{"formula": "CaRu3B2", "sg": "P6/mmm", "xc": "SCAN", "DOS within ~0.2 eV of E_F [states/eV per atom]": 0.964}
{"formula": "SiSn", "sg": "R-3m", "case": "-0.5% [0001] uniaxial strain", "xc": "r²SCAN", "DOS within ~0.2 eV of E_F [states/eV per atom]": 0.182, "mean Fermi speed [10⁵ m/s]": 4.484}